Simulation summary

GaB3Sb2As2 (space group Cm)
functional: r²SCAN0
remark: doubtful
calculated electronic band gap: 1.12 eV

MnPtNi$_{4}$ (space group Cmmm), -0.75% uniaxial strain parallel to [100]
functional: HSE06
calculated electronic band gap: 0.00 eV